When Br substituting for O in monoclinic hafnium oxide (on the O site with 3 Hf neighbours at a mean 2.08 Å, net spin 0 μB at charge +5 and 1 μB at charge +4) is calculated with DD-r2SCAN (remark: it has rearranged away from the named sites; one charge is never the lowest (negative U); an unsure charge correction), the mass-weighted displacement ΔQ between the charge states (+5/+4) is 3.46 amu^½ Å and the largest displacement of an atom between the charge states (+5/+4) is 0.49 Å.
We ran r2SCAN meta-GGA on H at an interstitial site adjacent to substitutional Pt in silicon (net spin 1 μB at charge 0 and 0 μB at charge -1) (remark: the spin is unsure) and found that its mass-weighted displacement ΔQ between the charge states (0/-1) is 2.62 amu^½ Å and its largest displacement of an atom between the charge states (0/-1) is 0.23 Å.
We ran r2SCAN meta-GGA on H at an interstitial site in beta-silicon nitride (net spin 0 μB at charge +1 and 1 μB at charge 0, in a metastable form at charge 0) (remark: one charge is never the lowest (negative U)) and found that its mass-weighted displacement ΔQ between the charge states (+1/0) is 2.03 amu^½ Å and its largest displacement of an atom between the charge states (+1/0) is 0.18 Å.
When a vacancy of O next to a vacancy of Si in alpha-quartz SiO2 (P3221) (net spin 0 μB at charge 0 and 1 μB at charge -1, in a metastable form at charge -1) is calculated with DD-r2SCAN, the mass-weighted displacement ΔQ between the charge states (0/-1) is 10.40 amu^½ Å and the largest displacement of an atom between the charge states (0/-1) is 1.24 Å.
We ran r2SCAN meta-GGA on a native Si interstitial in 4H-silicon carbide (net spin 0 μB at charge +4 and 1 μB at charge +3, in a metastable form at charge +4) (remark: one charge is never the lowest (negative U); one charge would lose its carrier to a band) and found that its mass-weighted displacement ΔQ between the charge states (+4/+3) is 0.98 amu^½ Å and its largest displacement of an atom between the charge states (+4/+3) is 0.10 Å.